SrAuGaN (P4/nmm)
functional: PET-MAD-S 1.6 (machine-learned potential)
shear modulus (Hill average): 18.69 GPa
Young's modulus (Hill average): 51.99 GPa
elastic constant C11: 83.35 GPa
elastic constant C12: 71.75 GPa
elastic constant C13: 73.51 GPa
elastic constant C33: 128.3 GPa

In7N2P5 (R3m, no. 160)
functional: DFT (PBEsol)
shear modulus (Hill average): 31.45 GPa
Young's modulus (Hill average): 82.80 GPa
elastic constant C11: 118.6 GPa
elastic constant C12: 52.34 GPa
elastic constant C13: 47.53 GPa
elastic constant C33: 145.7 GPa